Ir<sub>4</sub>SnTiZn<sub>2</sub> (P4/mmm, No. 123) | r2SCAN meta-GGA | K<sub>0</sub> 233 GPa
Y3Cu4In7 (C2/m) | r2SCAN meta-GGA | ρλ along the worst axis 31.3 ×10⁻¹⁶ Ω m²
InNb (I4/mmm, No. 139) | r2SCAN meta-GGA | ε″ (interband, 0.5 eV) 22 | ε″ (interband, 0.75 eV) 24 | ε″ (interband, 1 eV) 29 | ε″ (interband, 1.25 eV) 26 | ε″ (interband, 1.5 eV) 26 | ε″ (interband, 2 eV) 26
AsFNi (P2<sub>1</sub>, No. 4) | r2SCAN meta-GGA | principal EFG component V<sub>zz</sub> at the Ni site 3.84 ×10²¹ V/m² | asymmetry parameter η of the Ni EFG tensor 0.85 | Ni quadrupolar coupling constant C<sub>Q</sub> (absolute value) 15.0 MHz | max. NQR freq. (Ni) 8.38 MHz | principal EFG component V<sub>zz</sub> at the As site -18.3 ×10²¹ V/m² | asymmetry parameter η of the As EFG tensor 0.94